Calculated properties

At the DFT (PBEsol) level, SnSeS (Imma) shows an energy of mixing from SnS2 and SnSe2 in the Fd-3m structure of 2.750 meV/atom.
According to r2SCAN meta-GGA, Sn4SeS7 (R3m, #160) (remark: doubtful: it includes the strain energy of another functional's geometry) has an energy of mixing from SnS2 and SnSe2 in the Fd-3m structure of 2.775 meV/atom.